Calculated properties

TlBaNpS4 (I4mm) / r2SCAN+rVV10 / nearest neighbours (Np–S): 2.49 Å / nearest neighbours (Tl–S): 3.04 Å / nearest neighbours (Ba–S): 3.09 Å
NdY3S6 (P21/m) / DFT (r2SCAN) / nearest neighbours (Y–S): 2.66 Å / nearest neighbours (Nd–S): 2.90 Å
GdDyCu2O4 (P-3m1) / DFT (r2SCAN) / hole mass (in the ab plane): 3.3 m_e / hole mass (along c): 13 m_e
RbAgHgCl5 (C2/c) / r2SCAN+rVV10 / mean Bader basin volume (Rb): 29.1 Å³ / mean Bader basin volume (Ag): 17.0 Å³ / mean Bader basin volume (Hg): 22.8 Å³ / mean Bader basin volume (Cl): 30.7 Å³